Simulation summary

Calculations on the band of the antisymmetric Ge-H stretch of GeH3 bonded to Ge (2 modes per cell) at the reacting site after the step GeH4(g) → GeH3* + H* (at the two atoms of one dimer (bare Si and bare Ge)) on otherwise H-covered Si(001)-2×1 (2.4 nm² cell) with r²SCAN+rVV10 (remark: not checked against measurements; this method's intensities are noisy on Si and Ge, and weak ones by twofold or more; the product may have lower forms) yield an I$_{IR}$ per cell (E ⊥ surface) of 16 km/mol.

With PBEsol, we obtain for the band of the torsion of OH bonded to Si (mixed with the motion of the slab's own bonds; one mode per cell) at the reacting site after the step O-H* + SiMe3Cl → O-SiMe3* + HCl on amorphous SiO$_{2}$ slab bearing 4.1 OH per square nanometer of surface (simulation cell of 1.5 nm²) (remark: not checked against measurements; one small patch, and a learned potential made the glass; the product may have lower forms; less sure, as it couples to atoms that were held) an I$_{IR}$ per cell (E ⊥ surface) of 3.4 km/mol.

Calculations on the band of the symmetric C-H stretch of CH3 bonded to N (one mode per cell) at the reacting site after the step N-H* + SiMe2(NMe2)2 → N-SiMe(NMe2)2* + CH4 on β-Si$_{3}$N$_{4}$(0001) with surface densities of 6.0 nm⁻² for NH$_{2}$ and 6.0 nm⁻² for NH (simulation cell of 1.5 nm²) with r²SCAN+rVV10 (remark: not checked against measurements; the product may have lower forms) yield an I$_{IR}$ per cell (E ⊥ surface) of 38 km/mol.